## delta′-dititanium nitride
isotropic Eliashberg theory in r2SCAN results
T_c from the isotropic Eliashberg equations using r2SCAN with any SOC correction applied: 0.0 K